Calculated properties

Calculations on a surface Al atom (bonded to 6 Ru and 4 Al, and to Hf of the adsorbate; 0.1 Å above the adsorbate-free surface's top heavy atom) beside intact adsorbed HfCp(NMe2)3 on pristine RuAl(110) (coverage 1.00 per nm²) with PBEsol ΔSCF on r2SCAN+rVV10 geometries (remark: its lab check passed, but had no case like this; partly dissociated, with a bond stretched by over 18%; at best metastable, as a reacted form is lower) yield a core-level Al 2p3/2 binding-energy shift (relative to the substrate's own line) of 0.46 eV.
Calculations on a surface Al atom (bonded to H and 3 O; 0.6 Å above the adsorbate-free surface's top heavy atom; one of 2 alike) beside reacted SiH2 (split into Si (on O) and 2 × H (on Al)) on clean α-Al2O3(0001) (coverage 0.73 per nm²) with r2SCAN ΔSCF on r2SCAN+rVV10 geometries (remark: its lab check passed, but had no case like this; other products may be lower) yield a core-level Al 2p3/2 binding-energy shift (relative to the substrate's own line) of -0.91 eV, an initial-state part of the Al 2p3/2 shift (relative to the substrate's own line) of -1.23 eV and a final-state (screening) part of the Al 2p3/2 shift (relative to the substrate's own line) of 0.32 eV.
Calculations on a surface Al atom (bonded to 6 Ni and 4 Al, and to F of the adsorbate; 0.1 Å above the adsorbate-free surface's top heavy atom; Al-Ni 2.46 to 2.65 Å, Al-Al 2.75 to 2.99 Å, Al-adsorbate F 1.87 Å; one of 2 alike) beside reacted SF6 (split into F3S (on Ni) and 3 × F (on Al)) on pristine NiAl(110) (coverage 1.08 per nm²) with r2SCAN ΔSCF on r2SCAN+rVV10 geometries (remark: its lab check passed, but had no case like this; other products may be lower) yield a core-level Al 2p3/2 binding-energy shift (relative to the substrate's own line) of 0.48 eV, an initial-state part of the Al 2p3/2 shift (relative to the substrate's own line) of 0.61 eV and a final-state (screening) part of the Al 2p3/2 shift (relative to the substrate's own line) of -0.13 eV.
Calculations on a surface Al atom (bonded to F and 3 N; 1.7 Å below the adsorbate-free surface's top heavy atom; one of 4 alike) beside reacted SiCl4 (split into Cl3Si (on F) and Cl (on Al)) on partially F-terminated AlN(0001) (three F to every four top Al atoms) (coverage 1.00 per nm²) with PBEsol ΔSCF on r2SCAN+rVV10 geometries (remark: its lab check passed, but had no case like this; the slab has an unscreened polarization field; the slab's own field lowers the top's lines by roughly 0.55 eV against the substrate's; other products may be lower) yield a core-level Al 2p3/2 binding-energy shift (relative to the substrate's own line) of -0.34 eV.